Compound; Symmetry; Method; Result
monoclinic KPaGeO₅; C2/c; r²SCAN; "K 3p PDOS per atom integrated over occupied states 6.0; mean energy of the filled potassium 3p states measured from the valence band edge -11.00 eV; Pa 6d PDOS per atom integrated over occupied states 1.6; mean energy of the filled protactinium 6d states measured from the valence band edge -2.82 eV; Pa 5f PDOS per atom integrated over occupied states 1.5; mean energy of the filled protactinium 5f states measured from the valence band edge -1.63 eV"
tetragonal SrSc₄Pt₅; P4/mmm; r²SCAN; "Sc 3d PDOS per atom integrated over occupied states 1.8; normalized first moment of the occupied Sc 3d projected density of states about EF -3.05 eV; Pt 5d PDOS per atom integrated over occupied states 9.1; normalized first moment of the occupied Pt 5d projected density of states about EF -3.58 eV"
monoclinic NiSiAsP₂; Cm; r²SCAN; "As 4p PDOS per atom integrated over occupied states 3.4; normalized first moment of the occupied As 4p projected density of states about EF -4.41 eV; P 3p PDOS per atom integrated over occupied states 3.5; normalized first moment of the occupied P 3p projected density of states about EF -4.94 eV"
LaZn2Sn2; Cmcm; r²SCAN; "Sn 5s PDOS per atom integrated over occupied states 1.5; normalized first moment of the occupied Sn 5s projected density of states about EF -7.06 eV; Sn 5p PDOS per atom integrated over occupied states 2.8; normalized first moment of the occupied Sn 5p projected density of states about EF -2.27 eV"
stannite Cu2HgSiTe4; I-42m; r2SCAN+rVV10; "Cu 3d PDOS per atom integrated over occupied states 9.8; mean energy of the filled copper 3d states measured from the valence band edge -2.42 eV; Hg 5d PDOS per atom integrated over occupied states 10; mean energy of the filled mercury 5d states measured from the valence band edge -7.43 eV; Si 3p PDOS per atom integrated over occupied states 2.5; Te 5s PDOS per atom integrated over occupied states 1.8"
ZrPdZn11; C2/m; r²SCAN; "Zr 4d PDOS per atom integrated over occupied states 3.8; normalized first moment of the occupied Zr 4d projected density of states about EF -1.75 eV; Pd 4d PDOS per atom integrated over occupied states 9.6; normalized first moment of the occupied Pd 4d projected density of states about EF -3.64 eV; Zn 3d PDOS per atom integrated over occupied states 10; normalized first moment of the occupied Zn 3d projected density of states about EF -7.70 eV"
tetragonal La₂MgIr₃Sb₄; P4̄m2; r²SCAN; "Sb 5s PDOS per atom integrated over occupied states 1.5; normalized first moment of the occupied Sb 5s projected density of states about EF -10.32 eV; Sb 5p PDOS per atom integrated over occupied states 3.5; normalized first moment of the occupied Sb 5p projected density of states about EF -3.99 eV"
monoclinic CdNiPuO₆; C2/c; r2SCAN+U; "Cd 4d PDOS per atom integrated over occupied states 9.9; mean energy of the filled cadmium 4d states measured from the valence band edge -6.44 eV; Ni 3d PDOS per atom integrated over occupied states 8.0; mean energy of the filled nickel 3d states measured from the valence band edge -3.42 eV; Pu 6d PDOS per atom integrated over occupied states 1.6; mean energy of the filled plutonium 6d states measured from the valence band edge -3.96 eV"
monoclinic MgVSi₂O₆; C2/c; r2SCAN+U; "V 3d PDOS per atom integrated over occupied states 3.5; mean energy of the filled vanadium 3d states measured from the valence band edge -0.86 eV; Si 3p PDOS per atom integrated over occupied states 0.9; mean energy of the filled silicon 3p states measured from the valence band edge -7.39 eV; O 2p PDOS per atom integrated over occupied states 5.2; mean energy of the filled oxygen 2p states measured from the valence band edge -5.63 eV"
MgCo6SbAs3; P-6m2; r²SCAN; "Co 3d PDOS per atom integrated over occupied states 8.0; normalized first moment of the occupied Co 3d projected density of states about EF -1.97 eV; Sb 5s PDOS per atom integrated over occupied states 1.5; normalized first moment of the occupied Sb 5s projected density of states about EF -11.10 eV; Sb 5p PDOS per atom integrated over occupied states 3.7; normalized first moment of the occupied Sb 5p projected density of states about EF -4.99 eV"
tetragonal Sc₅HfRh₄; P4/mmm; r²SCAN; "Sc 3d PDOS per atom integrated over occupied states 1.8; normalized first moment of the occupied Sc 3d projected density of states about EF -2.37 eV; Hf 5d PDOS per atom integrated over occupied states 3.2; normalized first moment of the occupied Hf 5d projected density of states about EF -1.03 eV; Rh 4d PDOS per atom integrated over occupied states 8.4; normalized first moment of the occupied Rh 4d projected density of states about EF -2.91 eV"
orthorhombic CsBiHgTe₃; Cmcm; r2SCAN+rVV10; "Cs 5p PDOS per atom integrated over occupied states 6.0; mean energy of the filled cesium 5p states measured from the valence band edge -8.28 eV; Bi 6s PDOS per atom integrated over occupied states 2.0; mean energy of the filled bismuth 6s states measured from the valence band edge -10.42 eV; Bi 6p PDOS per atom integrated over occupied states 2.5; Hg 5d PDOS per atom integrated over occupied states 10"
La8RuCu2; C2/m; r²SCAN; "Cu 3d PDOS per atom integrated over occupied states 9.6; normalized first moment of the occupied Cu 3d projected density of states about EF -3.08 eV"
monoclinic HfPd₈Ga₂; C2/m; r²SCAN; "Ga 4p PDOS per atom integrated over occupied states 2.1; normalized first moment of the occupied Ga 4p projected density of states about EF -3.80 eV"
monoclinic Li₃SmDy₂Se₆; C2/m; r²SCAN; "Sm 5d PDOS per atom integrated over occupied states 1.9; Dy 5d PDOS per atom integrated over occupied states 1.8; Se 4p PDOS per atom integrated over occupied states 4.9; mean energy of the filled selenium 4p states measured from the valence band edge -1.85 eV"
triclinic KScSn₂Cl₈; P1̄; r2SCAN+rVV10; "K 3p PDOS per atom integrated over occupied states 6.0; mean energy of the filled potassium 3p states measured from the valence band edge -12.05 eV; Sc 3d PDOS per atom integrated over occupied states 1.5; Sn 5s PDOS per atom integrated over occupied states 1.9; mean energy of the filled tin 5s states measured from the valence band edge -4.22 eV; Sn 5p PDOS per atom integrated over occupied states 1.3"
monoclinic C₃H₅BrCuN₃S; P2₁/c; r2SCAN+rVV10; "Cu 3d PDOS per atom integrated over occupied states 9.8; mean energy of the filled copper 3d states measured from the valence band edge -1.23 eV; C 2p PDOS per atom integrated over occupied states 2.4; mean energy of the filled carbon 2p states measured from the valence band edge -6.86 eV; N 2p PDOS per atom integrated over occupied states 2.9; mean energy of the filled nitrogen 2p states measured from the valence band edge -6.48 eV"
monoclinic C₇H₁₃Cl₃HgN₂; Cc; r2SCAN+rVV10; "N 2p PDOS per atom integrated over occupied states 3.1; mean energy of the filled nitrogen 2p states measured from the valence band edge -5.85 eV; H 1s PDOS per atom integrated over occupied states 0.7; mean energy of the filled hydrogen 1s states measured from the valence band edge -5.16 eV; Hg 5d PDOS per atom integrated over occupied states 9.9; mean energy of the filled mercury 5d states measured from the valence band edge -5.14 eV"
orthorhombic Pr₂Ta₃O₈Se₂; Pnnm; r²SCAN; "Pr 5d PDOS per atom integrated over occupied states 1.2; mean energy of the filled praseodymium 5d states measured from the valence band edge -4.90 eV; Ta 5d PDOS per atom integrated over occupied states 2.6; mean energy of the filled tantalum 5d states measured from the valence band edge -5.46 eV; O 2p PDOS per atom integrated over occupied states 4.9; mean energy of the filled oxygen 2p states measured from the valence band edge -5.15 eV"
Y4SnTe3; I4/mmm; r2SCAN+rVV10; "Te 5s PDOS per atom integrated over occupied states 1.6; normalized first moment of the occupied Te 5s projected density of states about EF -12.82 eV; Te 5p PDOS per atom integrated over occupied states 4.5; normalized first moment of the occupied Te 5p projected density of states about EF -4.50 eV"
monoclinic PaRuGa₂; P2₁/m; r²SCAN; "Pa 6d PDOS per atom integrated over occupied states 3.1; normalized first moment of the occupied Pa 6d projected density of states about EF -3.45 eV; Pa 5f PDOS per atom integrated over occupied states 1.7; normalized first moment of the occupied Pa 5f projected density of states about EF -1.58 eV; Ru 4d PDOS per atom integrated over occupied states 7.2; normalized first moment of the occupied Ru 4d projected density of states about EF -2.89 eV"
monoclinic Sc₄Pd₂Ga₅; P2/m; r²SCAN; "Ga 4p PDOS per atom integrated over occupied states 2.3; normalized first moment of the occupied Ga 4p projected density of states about EF -2.82 eV"
KHgRhF6; Imma; r²SCAN; "K 3p PDOS per atom integrated over occupied states 6.0; mean energy of the filled potassium 3p states measured from the valence band edge -12.49 eV; Hg 5d PDOS per atom integrated over occupied states 9.9; mean energy of the filled mercury 5d states measured from the valence band edge -5.38 eV; Rh 4d PDOS per atom integrated over occupied states 7.0; mean energy of the filled rhodium 4d states measured from the valence band edge -1.99 eV"
trigonal CaYCu₂Ge₂; P3̄m1; r²SCAN; "Ge 4p PDOS per atom integrated over occupied states 3.7; normalized first moment of the occupied Ge 4p projected density of states about EF -2.10 eV"